Computed values

| formula | space group | case | functional | remark | result |
|---|---|---|---|---|---|
| cleavage of the Ga–O bond by aqueous HF₂⁻ in the Ga(OH)F(H₂O)-OGa(OH)₂(H₂O) cluster model of Ga₂O₃ | - | 3 further explicit waters, etchant at 1 mol/L, a path on which the metal first binds the new group | PBE0-D3(BJ)/SMD//B3LYP-D4 | this method missed its lab check; the metal has fewer neighbors than in many solids, so may react far more easily than its film; the metal may hold too few waters; ωB97M-V's barriers on metals are below measured ones; forms with a further bridge, which can be much lower, were left out | Gibbs energy of activation at 25 °C taken as the largest increase from the reactants or any preceding minimum 31.4 kJ mol⁻¹; log10 of the Eyring rate constant per bond (s⁻¹) at 25 °C and 1 M etchant 7.3 |
| gas-phase dissociative electron attachment e⁻ + GaMe2(dmae) → GaMe2 + dmae⁻ | - | dmae: 2-dimethylaminoethoxo | B2GP-PLYP-D3(BJ)//ωB97X-D3(BJ) | not checked against measurements | thermochemical threshold E_th(0 K) 3.10 eV |
| gaseous HfCl2(OEt) | - | name: dichloro(ethoxo)hafnium | binary-encounter-Bethe (BEB) theory on Hartree-Fock orbitals with an ωB97M-V threshold | not checked against measurements; Hartree-Fock's electronic state may differ from DFT's | total EI cross section (50 eV) 15.7 Å²; total EI cross section (70 eV) 16.7 Å²; total EI cross section (100 eV) 16.3 Å²; total EI cross section (200 eV) 12.9 Å²; total EI cross section (500 eV) 7.61 Å²; total EI cross section (1000 eV) 4.61 Å² |
| gas-phase reaction V(NEt2)4 + H2O → V(NEt2)3(OH) + HNEt2 | - | - | r²SCAN-D4//PBE0-D3(BJ) | not checked against measurements; the barrier from the reactants' complex may be much higher | one-step activation enthalpy at 298 K relative to the separated reactants 17.2 kJ mol⁻¹ |
| WSi₂ | I4/mmm | unsupported 0.68-nm-thick nanosheet with (110) faces, made, 3 atomic layers, with 5.6 Cl atoms/nm² adsorbed in an ordered layer on the top face | RPBE on rescaled r²SCAN geometries | - | density of states at the Fermi energy per conductor atom 0.741 states/(eV atom) |
| Si2CN4 | Aea2 | O on N's site, on the 8b site with 1 C neighbours at a mean 1.21 Å | r2SCAN meta-GGA | - | Bader charge of the O atom in charge state +1 -1.39 e; Bader charge of the O atom in charge state 0 -1.41 e; Bader charge of the O atom in charge state -1 -1.43 e |
| 2H-AlN | - | P_{N}, charge +1, 1 unpaired electron, no free-carrier scattering, 1e20 defects/cm³ | r²SCAN + T-matrix and Boltzmann transport | this method missed its lab check on dopants that give free carriers; leaves out scattering by the defect's spin or reorientation | average phonon-defect relaxation rate 1/τ at 2 THz, mass mismatch only 0.046 ns⁻¹; average phonon-defect relaxation rate 1/τ at 3 THz, mass mismatch only 0.25 ns⁻¹; average phonon-defect relaxation rate 1/τ at 4 THz, mass mismatch only 0.88 ns⁻¹; average phonon-defect relaxation rate 1/τ at 6 THz, mass mismatch only 6.9 ns⁻¹; average phonon-defect relaxation rate 1/τ at 8 THz, mass mismatch only 21 ns⁻¹; average phonon-defect relaxation rate 1/τ at 12 THz, mass mismatch only 13 ns⁻¹ |
| 4H-polytype SiC(0001) otherwise covered by H | - | reaction N2(g) → N2* (addition to dangling bonds; one N atom bonds to each site) at two neighbouring top atoms (bare Si and bare Si), 0.98 nm² cell | transition-state theory on RPBE//r²SCAN+rVV10 | r2SCAN+rVV10 missed its lab check on barriers; a spin crossing wasn't calculated; its electronic state is in doubt | log10 of the number of barrier crossings per second per free site from the gas at 1 Torr, 1100 °C 2.6; log10 of the number of barrier crossings per second per free site from the gas at 1 Torr, 1350 °C 2.8; log10 of the number of barrier crossings per second per free site from the gas at 1 Torr, 1600 °C 3.0 |
| reaction 31/2 [NiCl2]2(g) + 7 H2(g) + 12 SiH4(g) → Ni31Si12(s) + 62 HCl(g) | - | - | optB88-vdW//rev-vdW-DF2 | this method missed its lab check, putting depositions too far uphill | ΔE_elec of reaction -43.51 eV; ΔG_rxn (200 °C, each gas at 1 bar) -55.51 eV; ΔG_rxn (300 °C, each gas at 1 bar) -57.92 eV; ΔG_rxn (400 °C, each gas at 1 bar) -60.37 eV |
| reaction MoCp(CO)2(NO)* → MoCp(CO)(NO)* + CO* on Mo(321) precovered with 1.8 (Cp) per nm² | - | 1.67 nm² cell | rev-vdW-DF2 | this method missed its lab check on clean surfaces' barriers; an adsorbed state may be short-lived | intrinsic activation energy of the surface step, from the adsorbed reactant 0.44 eV |
| amorphous In-Zn oxide (In:Zn = 1:2) | - | Zn atom (neighbours O at 1.89, 1.96 and 1.99 Å; H at 1.76 Å; nearest metal Zn at 2.86 Å; 1.76 Å from the defect) at an O vacancy holding one H (charge +1; as H on metal; the missing O was bonded to 1 In and 2 Zn; nearest metals Zn at 1.9 Å, In at 2.0 Å, Zn at 2.0 Å, In at 3.2 Å and Zn at 3.3 Å) | HSE06 on r²SCAN geometries | such values missed their lab check; a learned potential made the glass | ⁶⁷Zn NQCC (C_Q) 18.0 MHz; quadrupolar asymmetry parameter η_Q 0.43 |
| gaseous Si2Br6 | - | name: hexabromodisilane | ωB97X-D3(BJ) | - | Hirshfeld partial charge on each bromine atom -0.06 e; Hirshfeld partial charge on each silicon atom 0.17 e |